{"compound": "gaseous In(SH)3", "system": "name: tris(sulfanyl)indium", "method": "ωB97X-D3(BJ)", "net Hirshfeld charge on the In atom [e]": 0.50, "q_Hirshfeld per SH ligand [e]": -0.17}
{"compound": "Ga₂O₃ with an amorphous structure", "system": "O atom (neighbours Ga at 1.83 Å (which has 4 O), Ga at 1.92 Å (3 O), Ga at 1.92 Å (5 O); 3.17 Å from the defect) at an O vacancy (charge +1; the missing O was bonded to 2 Ga; nearest metals Ga at 1.9 Å, Ga at 2.9 Å, Ga at 3.1 Å, Ga at 3.4 Å and Ga at 3.5 Å)", "method": "HSE06 on r2SCAN geometries", "remark": "not checked against measurements; a learned potential made the glass; this form is never the stable one in HSE06", "contact hyperfine parameter for O-17 [MHz]": -82.0, "smallest-magnitude principal component of the oxygen-17 hyperfine interaction [MHz]": -70.0, "intermediate-magnitude principal value of the ¹⁷O hyperfine tensor [MHz]": -71.0, "largest-magnitude ¹⁷O A-tensor principal component [MHz]": -106}
{"compound": "dissociation of adsorbed (CH₃)₃CNH₂ into (CH₃)₃CNH* and H* on Si-terminated t-MoSi₂(112) (tetragonal)", "method": "harmonic transition-state theory on RPBE//rev-vdW-DF2", "log10 kf(200 °C) in s⁻¹": 3.6, "log10 kf(300 °C) in s⁻¹": 5.2, "log10 kf(400 °C) in s⁻¹": 6.4, "log10 of the backward rate constant in site⁻¹ s⁻¹ at 300 °C and unit coverages": 0.3, "log10 of the reactive sticking coefficient at 300 °C": -8.0}
{"compound": "gas-phase reaction Ti(NHEt)(NMe2)3 → Ti(NMe2)3 + NHEt", "method": "PBE0-D3(BJ)", "Ti-N internuclear distance to the outgoing ligand in the undissociated reactant [angstrom]": 1.913, "Wiberg-Mayer bond order to the leaving group (total)": 0.94, "inverse compliance constant of the breaking bond [N/m]": 287, "Bader fragment charge of the leaving ligand before dissociation [e]": -0.56, "non-ZPE-corrected dissociation energy to fragments in their unrelaxed geometries [kJ mol⁻¹]": 385}
{"compound": "polar orthorhombic (Pca21) ZrO2 with Gd on 6.25% of the cation sites and Ta on 6.25% of the cation sites", "system": "stress-free, one quasi-random Zr28Gd2Ta2O64 cell, uniform polarization reversal with oxygen crossing the cation planes, through Pbcm", "method": "LDA", "remark": "the same calculation in r2SCAN+rVV10 missed its lab check; real films switch at far lower fields", "Ec,int from the path's maximum slope, forward direction [MV/cm]": 14.5, "intrinsic coercive field from the maximum slope of the switching path, backward [MV/cm]": 14.8}
{"compound": "pristine Cu(111)", "system": "reaction SiMe3Cl → C3H8ClSi* + H* (by C-H scission; SiMe3Cl = chlorotrimethylsilane), slab cell with a surface area of 0.88 nm²", "method": "r2SCAN+rVV10", "remark": "this method missed its lab check on barriers", "activation barrier from the adsorbed state [eV]": 1.36, "apparent barrier (transition state vs. separated reactants) [eV]": 0.79}
{"compound": "gas-phase ion-pair formation e⁻ + BH2(SiMe3) → BH(SiMe3)⁺ + H⁻ + e⁻", "method": "CCSD(T)//ωB97X-D3(BJ)", "remark": "not checked against measurements", "0 K thermochemical threshold energy [eV]": 10.42}
{"compound": "amorphous In-Ga-Zn oxide (In:Ga:Zn = 1:1:2)", "system": "O atom (bonded to 2 In, 1 Ga and 1 Zn; 2.82 Å from the defect) at an O vacancy holding one H (charge +1; as H on metal; the missing O was bonded to 1 In, 1 Ga and 1 Zn; nearest metals Ga at 1.6 Å, In at 2.1 Å, Zn at 2.4 Å, Zn at 3.2 Å and Zn at 3.3 Å)", "method": "HSE06 on r2SCAN geometries", "remark": "such values missed their lab check; a learned potential made the glass", "¹⁷O QCC (C_Q) [MHz]": -2.07}